First-principles data

## cubic HfPtSn (F4̄3m)
DFT (PBE) results
static relative permittivity: 20.7

## α-quartz SiO2 (P3221), +1% biaxial strain in the (0001) plane
r2SCAN+D3(BJ)-ATM results
static relative permittivity: 4.5
measured: unstrained SiO2 (quartz, P3121): static permittivity = 4.5 (at 1.8 GHz)

## matlockite PbFCl
DFT (PBEsol) results
static relative permittivity: 38.9

## trigonal InGaAlN₃ (P3m1)
DFT (PBE) results
static relative permittivity: 45.2

## wurtzite boron nitride, uniaxial [0001] strain of +1.5%, laterally clamped
DFT (PBEsol) results
static relative permittivity: 6.9
measured: unstrained BN (phase not stated): static permittivity = 4 (ceramic, at 1 MHz)

## rhombohedral Na₂SnWO₆ (R3̄)
DFT (PBEsol) results
static relative permittivity: 33.2

## wurtzite beryllium monosulfide (P6₃mc), P = 5 GPa
DFT (PBEsol) results
static relative permittivity: 7.1

## GeSiO4 (I41md)
DFT-LDA results
static relative permittivity: 11.8

## HfSe2 (P21/c)
DFT (PBE) results
remark: doubtful
static relative permittivity: 24.5
measured: HfSe2 (P-3m1): static permittivity = 38.2 (in the basal plane, infrared reflectivity)

## cubic strontium difluoride, -2% (110) biaxial strain
DFT (PBEsol) results
static relative permittivity: 6.7
measured: unstrained SrF2 (Fm-3m): static permittivity = 6.5 (300 K, 500 Hz to 100 GHz)

## tetragonal thorium oxide sulfide (ThOS) (P4/nmm)
DFT (PBEsol) results
remark: doubtful
static relative permittivity: 24.7

## LiZnPS4 (I-4), -4.5% biaxial strain in the (001) plane, other dimensions held
DFT (PBEsol) results
static relative permittivity: 7.7

## chalcopyrite beryllium silicon nitride, uniaxial [001] strain of +2.4%
DFT (PBE) results
static relative permittivity: 8.8

## trigonal potassium germanium fluoride
DFT (PBEsol) results
static relative permittivity: 7.5

## titanium(IV) oxide (anatase)
DFT (PBE) results
static relative permittivity: 59.4
measured: static permittivity = 31 (anatase, 298 K, at 1 MHz)

## HfO2 (P42/nmc)
DFT (PBEsol) results
static relative permittivity: 61.5
measured: HfO2 (phase not stated): static permittivity = 25 (bulk value)